First-principles data

## Sr4CuAuSb2 in P4/mmm
vdW-DF3-opt2 results
incompressibility: 40 GPa

## orthorhombic Cu3AsS2Se2 in Fmm2, #42, +0.8% (100) biaxial strain
vdW-DF3-opt1 results
electronic DOS in a window of about ±0.2 eV centered on the Fermi energy: 0.249 states/eV per atom

## Hf5FeAg4 in P4/mmm
MACE-MPA-0 (machine-learned potential) results
lowest optical phonon frequency at Γ (imaginary shown as negative): 29.70 cm^-1

## triclinic Ni4Ca7Sr in P1, #1
PBEsol results
volume per atom: 28.4 Å³/atom

## Ni2In-type NiMnSi
LDA results
electronic DOS in a window of about ±0.2 eV centered on the Fermi energy: 0.814 states/eV per atom
spin polarisation of the electronic states near the Fermi level: -26.60 %
largest atomic spin magnetic moment: 1.769 μ_B
magnetocrystalline anisotropy energy (positive for an easy axis): 0.028 meV/atom
MAE density (easy axis if positive): 0.419 MJ/m³
M_orb for the most magnetic atomic species: 0.018 μ_B

## BaSrTiRuO6 in F-43m, +4.5% uniaxial strain along [111], other dimensions held
PBEsol results
electronic DOS in a window of about ±0.2 eV centered on the Fermi energy: 0.271 states/eV per atom
spin polarisation of the electronic states near the Fermi level: -65.64 %
largest atomic spin magnetic moment: 1.160 μ_B
strain energy per atom: 22.52 meV/atom
axial stress under uniaxial loading (tensile positive): 12.70 GPa

## tetragonal SnRhTa4 in I422, #97
r2SCAN results
elastic stiffness constant C33: 335.4 GPa
elastic stiffness constant C44: 2.92 GPa
Voigt-Reuss-Hill Poisson ratio ν_VRH: 0.450

## WOs2Ni in P4/mmm
PBEsol results
lowest optical phonon frequency at Γ (imaginary shown as negative): 118.2 cm^-1